Computed values

[ωB97M-V//ωB97X-D3(BJ)] gas-phase dissociative ionization e⁻ + Al(SiMe3)Cl → AlCl + SiMe3⁺ + 2 e⁻ (remark: not checked against measurements): thermochemical threshold at 0 K = 7.00 eV
[ωB97M-V//ωB97X-D3(BJ)] loss of neutral SiH3 on electron ionization of gaseous (SiH3)2O to leave a rearranged SiH3O⁺ cation and 2 free electrons (remark: not checked against measurements): thermochemical threshold at 0 K = 11.61 eV